| crystal | system | functional | remark | C 1s core ionization energy (relative to the vacuum level of the surface with no adsorbate, calibrated using one experimental peak) [eV] |
|---|---|---|---|---|
| α-cristobalite SiO2(101) with 4.9 single silanols per nm² | C atom (in CHCl2HfO2; bonded to H and 2 O) of the adsorbed product of the step O-HfCl3* + HCOOH → O-HfCl2(O2CH)* + HCl (earlier: HfCl4 binds at O-H and loses Cl as HCl), coverage 0.61 per nm² | HSE06 ΔSCF on r2SCAN+rVV10 geometries | its lab check passed, but had no case like this; the product may have lower forms; less sure, as electrons probably drifted into a level that the hole pulls down | 295.41 |